DFT results

1. orthorhombic AlInPAs (space group Pmm2, No. 25), -1.5% biaxial strain in the (001) plane: PBE longest As bond length in the first coordination shell 2.620 angstrom, out-of-plane strain normal to (001) 1.524 %
2. orthorhombic AlB$_{5}$As$_{6}$ (space group Amm2, No. 38), at 2 GPa: PBE+D3(BJ) longest As bond length in the first coordination shell 2.030 angstrom, relative volume variation -6.275 %
3. monoclinic VAlAs$_{2}$I$_{2}$ (space group Cm, No. 8), -3% uniaxial strain along [010]: PBE+D3(BJ) longest As bond length in the first coordination shell 2.586 angstrom, average strain perpendicular to the loading direction 0.183 %
4. Al3As2Sb (space group Imm2), -2% biaxial strain in the (001) plane: PBEsol longest As bond length in the first coordination shell 2.468 angstrom, out-of-plane strain normal to (001) 1.991 %